DFT results

With Boltzmann transport at a constant relaxation time (r2SCAN's bands fitted to HSE06's, with spin-orbit coupling), we obtain for ordered Mg0.25Zn0.75Te (I-42m, #121) (temperature: 900, bands: hse06, doping: 19) a thermopower at 900 K for 10¹⁹ cm⁻³ hole doping within the constant scattering time approximation of 430 μV/K, a hole conductivity effective mass at 900 K and a carrier concentration of 10¹⁹ cm⁻³ of 0.63 m0, a complexity factor at 900 K under 10¹⁹ cm⁻³ hole doping of 1.9, a p-type power factor maximised over carrier concentration at 900 K for a 10 fs scattering time of 33.4 μW/(cm K²), a p-type PF_max (best axis, 900 K, τ = 10 fs) of 33.4 μW/(cm K²) and a ratio of the maximum p-type power factor along the best axis to the worst-axis power factor at the same carrier concentration and 900 K of 1.0. With Boltzmann transport at a constant relaxation time (r2SCAN's bands fitted to HSE06's, with spin-orbit coupling), we obtain for the copper molybdenum oxide Cu2MoO4 (I-4, #82) (temperature: 900, bands: hse06, doping: 19) a thermopower at 900 K for 10¹⁹ cm⁻³ hole doping within the constant scattering time approximation of 633 μV/K, a hole conductivity effective mass at 900 K and a carrier concentration of 10¹⁹ cm⁻³ of 6.51 m0, a complexity factor at 900 K under 10¹⁹ cm⁻³ hole doping of 0.6, a p-type power factor maximised over carrier concentration at 900 K for a 10 fs scattering time of 22.5 μW/(cm K²), a p-type PF_max (best axis, 900 K, τ = 10 fs) of 23.3 μW/(cm K²) and a ratio of the maximum p-type power factor along the best axis to the worst-axis power factor at the same carrier concentration and 900 K of 1.1.